First-principles data

When rubidium tribromide (R-3m, rhombohedral) is calculated with PBEsol, on the structure from r2SCAN+rVV10, the clamped-ion dielectric permittivity within GGA-PBEsol is 3.98.

When Mn₃NbO₆ (P1, triclinic) is calculated with hybrid DFT (HSE06), the theoretical energy gap is 1.7 eV.

We ran r2SCAN+rVV10 on CsSrBi (P4/nmm, tetragonal) and found that its magnetization M is 0.0 Bohr magnetons per atom.

We ran HSE06, on the structure from r2SCAN on Zn2In(BO3)Br2 (R3) and found that its ε_∞ (HSE06) is 3.10.